Calculated properties

HSE06 ΔSCF run on Al2O3 on the As-terminated GaAs(001) surface, As atom (bonded to 2 Ga at 2.52 to 2.57 Å and 1 As at 2.53 Å; 0.0 Å from the defect's centre; 0.7 Å into the GaAs from the interface) at an As dangling bond (backed by two Ga and one As) (charge -1; 0.7 Å into the GaAs from the interface) in a stack (remark: atoms' shifts narrowly missed their lab check; one small model of the interface) finished: As 3d core-level shift relative to the mean binding energy inside defect-free GaAs = -0.03 eV
PBEsol ΔSCF on r²SCAN geometries run on zinc-blende AsGa (space group F-43m, cubic), substitutional beryllium impurity at the gallium site, charge -1, atom: As with 1 Be at 2.30 Å and 3 Ga at 2.45 Å, 2.3 Å from the defect (remark: such values missed their lab check; one k-point can split like atoms by about 0.3 eV) finished: As 3d binding energy shift with respect to the pristine bulk = -0.41 eV